Computed values

Q: What does r2SCAN with spin–orbit coupling give for Tl4Mg3SnF12 (Im-3m)?
A: The valence-band spin splitting is 0.00 meV, the coefficient α of the SOC-induced valence-band spin splitting is 0.00 eV Å, the CB spin splitting is 0.00 meV and the CB spin-splitting coefficient α is 0.00 eV Å.